{"compound": "Hg₃Se₂Te", "space_group": "C2", "method": "DFT-PBEsol", "mh* (harmonic average over directions) [m0]": 0.613, "Voigt–Reuss–Hill shear modulus [GPa]": 14.24, "polycrystalline Young's modulus (Hill) [GPa]": 36.72, "Poisson's ratio (Hill)": 0.290, "vL (polycrystal) [km s⁻¹]": 2.304}
{"compound": "SrBaB₂S₅", "space_group": "P1", "method": "DFT-r2SCAN", "remark": "doubtful", "mh* (harmonic average over directions) [m0]": 1.168}
{"compound": "SrCaSeTe", "space_group": "R3m", "method": "PBEsol+D3", "mh* (harmonic average over directions) [m0]": 0.360}
{"compound": "Al₂NaS₃I", "space_group": "Cm", "method": "DFT-PBEsol", "remark": "doubtful", "mh* (harmonic average over directions) [m0]": 0.727}
{"compound": "strontium magnesium titanium oxide (SrMg₂Ti₂O₇)", "space_group": "Imm2", "method": "DFT (LDA)", "mh* (harmonic average over directions) [m0]": 1.541}
{"compound": "ordered Mg₀.₇₅Zn₀.₂₅Se", "space_group": "R3̄m", "method": "mBEEF", "mh* (harmonic average over directions) [m0]": 0.641}
{"compound": "niobium vanadium oxide (NbV₃O₁₀)", "space_group": "Pm", "method": "r2SCAN+D3(BJ)-ATM", "mh* (harmonic average over directions) [m0]": 2.699}
{"compound": "intermetallic Hf₃TiRh₄Bi₄", "space_group": "P4̄3m", "method": "DFT-r2SCAN", "mh* (harmonic average over directions) [m0]": 0.324}
{"compound": "PbSn₂SSeTe", "space_group": "I4mm", "method": "GAM", "mh* (harmonic average over directions) [m0]": 0.283}
{"compound": "ZnMg₄S₄Te", "space_group": "Imm2", "method": "DFT-r2SCAN", "remark": "doubtful", "mh* (harmonic average over directions) [m0]": 0.600}
{"compound": "AgPO₃", "space_group": "C2/m", "method": "PBEsol+D3(BJ)", "mh* (harmonic average over directions) [m0]": 1.114}
{"compound": "yttrium scandium nitride (YScN₂)", "space_group": "P3m1", "method": "r2SCAN+SOC", "mh* (harmonic average over directions) [m0]": 0.397}
{"compound": "Cs2MgICl3", "space_group": "Immm", "method": "DFT-PBEsol", "mh* (harmonic average over directions) [m0]": 1.211, "Γ-point frequency of the computational cell's topmost phonon branch [1/cm]": 257.1}
{"compound": "radium thallium tantalum oxide (Ra₂TlTaO₆)", "space_group": "Fm3̄m", "method": "DFT-r2SCAN", "remark": "doubtful", "mh* (harmonic average over directions) [m0]": 0.766}
{"compound": "Mg₃Se₂Te", "space_group": "Imm2", "method": "DFT-PBEsol", "mh* (harmonic average over directions) [m0]": 0.726, "Voigt–Reuss–Hill shear modulus [GPa]": 13.81, "polycrystalline Young's modulus (Hill) [GPa]": 37.46, "Poisson's ratio (Hill)": 0.356, "vL (polycrystal) [km s⁻¹]": 4.199}
{"compound": "HgZn4S3Se2", "space_group": "R3m", "method": "DFT-r2SCAN", "mh* (harmonic average over directions) [m0]": 0.371}
{"compound": "MgZnGeO4", "space_group": "Imma", "method": "r2SCAN+D3(BJ)", "mh* (harmonic average over directions) [m0]": 0.944}
{"compound": "lithium zirconium rhodium germanide (LiZrRhGe)", "space_group": "F4̄3m", "method": "WC", "mh* (harmonic average over directions) [m0]": 0.926}
{"compound": "Rb2Sn2PSb", "space_group": "P3m1", "method": "MS2", "remark": "doubtful: the gap is so narrow that the bands may be inverted", "mh* (harmonic average over directions) [m0]": 0.197}
{"compound": "yttrium scandium indium nitride (Y₂ScInN₄)", "space_group": "Pmmm", "method": "AK13", "mh* (harmonic average over directions) [m0]": 0.448}
{"compound": "BaKSeI", "space_group": "P4/mmm", "method": "DFT-PBEsol", "remark": "doubtful", "mh* (harmonic average over directions) [m0]": 0.515}
{"compound": "GaAlRb₂SiGe", "space_group": "Cm", "method": "DFT-HSE06", "mh* (harmonic average over directions) [m0]": 0.145, "E_mix (ref. Rb₂Ga₂SiGe and Rb₂Al₂SiGe, both P6̄m2) [meV/atom]": 1.684}
{"compound": "Zn₃MgTeS₂Se", "space_group": "Amm2", "method": "optB88-vdW", "mh* (harmonic average over directions) [m0]": 0.387, "E_mix (ref. MgZn₃S₃Se and MgZn₃Te₃Se, both Amm2) [meV/atom]": 57.00}
{"compound": "Na2Li3InO4", "space_group": "C2", "method": "DFT-r2SCAN", "mh* (harmonic average over directions) [m0]": 1.564, "Γ-point frequency of the computational cell's topmost phonon branch [1/cm]": 609.0, "E_mix (ref. Li₅InO₄ and Na₅InO₄, both C2/m) [meV/atom]": 30.77}